With r2SCAN, we obtain for maleevite (BaSi2B2O8) a low-frequency dielectric constant of 7.
Calculations on Cs2MoO2S2 [P21/c, monoclinic] with r²SCAN and r²SCAN+rVV10 yield a low-frequency dielectric constant of 6.
With r²SCAN+rVV10 and HSE06, we obtain for CoPt3O8 [R-3m, rhombohedral] a low-frequency dielectric constant of 10.
With r2SCAN, we obtain for Sr3P14 [P21/c] a low-frequency dielectric constant of 13.